Simulation summary

ScAsO$_3$ (space group R3m, no. 160) by r2SCAN+rVV10 -> calculated direct band gap 4.81 eV
PbMgO3 (space group R3c) by HSE06 hybrid DFT -> volume per atom 11.9 Å3/atom
UNi$_2$B$_2$ (space group Pmma, no. 51) by r2SCAN meta-GGA -> total magnetic moment per atom 0.00 μ_B/atom
Li2Mg5Ge3 (space group P3m1) by r2SCAN meta-GGA -> calculated direct band gap 1.16 eV
Cs2AgPtCl5 (space group P4/mmm) by r2SCAN meta-GGA -> total magnetic moment per atom 0.00 μ_B/atom
IrPS (space group Pca2$_1$, no. 29) by r2SCAN meta-GGA -> volume per atom 15.2 Å3/atom
CaCu$_3$Mn$_4$O$_{12}$ (space group Im-3, no. 204) by PBE+U -> heat of formation -1.62 eV per atom
NaCaV$_2$O$_6$ (space group C2/m, no. 12) by r2SCAN meta-GGA (remark: the magnetic order is undecided) -> total magnetic moment per atom 0.10 μ_B/atom